Simulation summary

We ran r2SCAN on cubic LaOH (space group No. 216) and found that its V/N is 15.2 Å^3/atom.